DFT results

With PBE, we obtain for TiZrPb2O6 [Pmm2, no. 25] (remark: doubtful) a mean electron effective mass of 1.17 m_e.
With PBE, we obtain for CoAg [Cmmm] a volume of 14.7 Å³/atom.
With r2SCAN, we obtain for B2NAs [P-4m2, no. 115] a volume of 9.6 Å³/atom.
With PBEsol, we obtain for ZnPdPt3Co3 [P4mm, no. 99] a net magnetic moment of 0.84 μB/atom.
Calculations on CrFeSiGe [P2_1, no. 4] ((100)-plane biaxial strain: +0.5%) with PBEsol yield a volume of 12.0 Å³/atom.
With PBE+rVV10L, we obtain for AgNb [Pmma, no. 51] (remark: doubtful: it includes the strain energy of another functional's geometry) a formation energy of 0.26 eV/atom.
Calculations on Hf2ZrBa3O9 [P-3m1, no. 164] with PBEsol yield a formation energy of -3.46 eV/atom.
Calculations on R8 Si with TPSS (remark: doubtful: it includes the strain energy of another functional's geometry) yield an energy relative to the lonsdaleite structure of 122.5 meV/atom.
Calculations on AlP [P-6m2, no. 187] with PBE yield a density of states within about 0.2 eV of the Fermi level of 0.305 states/eV per atom, a mean Fermi velocity of 11.42 10⁵ m/s and an energy relative to the wurtzite structure of 484.3 meV/atom.
Calculations on Sn2HfGeO8 [Imm2, no. 44] with PBE+U yield a mean electron effective mass of 0.24 m_e.
Calculations on Mg3CdN2I2 [Cmm2] with PW91 yield a mean electron effective mass of 0.27 m_e.
With PBEsol, we obtain for a sheet of SnTi2ZrS8 (+4% in-plane biaxial strain) an energy relative to the unstrained cell of 28.61 meV/atom and a mean in-plane stress, positive in tension of 3.036 N/m.
Calculations on Cu3Au-type MnNi3 with PBEsol yield a density of states within about 0.2 eV of the Fermi level of 1.122 states/eV per atom, a spin polarisation near the Fermi level of 10.19 % and a largest spin moment on one atom of 3.060 μB. Experiment gives it an ordered moment of 3.15 μB (for Mn, atomically ordered alloy, approximate value).
Calculations on TaAlO4 [P-4m2, no. 115] with r2SCAN yield a calculated band gap of 3.42 eV.
With HSE06@PBE, we obtain for SnBr2 [Pnma, no. 62] ((001) in-plane biaxial strain of -3.6%, no out-of-plane cell relaxation) a calculated smallest direct gap of 2.956 eV. In the lab, unstrained SnBr2 (Pnma) shows a band gap of 3.4 eV.
With r2SCAN, we obtain for Sn2CdTe3 [P-3m1, no. 164] (fixed CdGe2Te3 cell) a mean distance to the nearest neighbour of 2.990 Å and a mean distance from the Sn site to its 6 nearest neighbours of 3.037 Å.